r2SCAN predicts that Bi2 Cd1 N8 P2 Zn3 in P1 (on the lattice of Zn3CdIn2P2N8) has a wavenumber of the lowest-lying optical phonon at the Brillouin zone centre (negative if imaginary) of 48.72 cm⁻¹.
PBEsol predicts that Ag1 Pd2 Pt2 in C2/m has a V/N of 15.1 Å³/atom.
SevenNet-l3i5 (machine-learned potential) predicts that CaB2HfO6 in R-3c (remark: without LO-TO splitting) has a highest-frequency Γ mode without LO–TO splitting of 1201 cm⁻¹.
Stillinger-Weber (force field) gives Cd4Zn3Te7 in R3m a wavenumber of the lowest-lying optical phonon at the Brillouin zone centre (negative if imaginary) of 20.96 cm⁻¹.